formula  symmetry  method  result
(11$\bar{2}$3)-oriented Mn$_{2}$Co$_{4}$AlSn surface  R$\bar{3}$m, rhombohedral  r2SCAN  specific surface energy 2.1 J/m2
NaSrBr$_{3}$  R3c, rhombohedral  r2SCAN  crystal density 3.44 g/cm3; energy above the convex hull of competing phases 23 meV/atom; cohesion energy 3.52 eV per atom
(11$\bar{2}$6)-oriented Ca$_{2}$Pd$_{3}$Zn surface  R$\bar{3}$m, rhombohedral  r2SCAN  specific surface energy 1.1 J/m2
NaPtAlO$_{4}$  Imma, orthorhombic  r2SCAN  volume 11 A^3/atom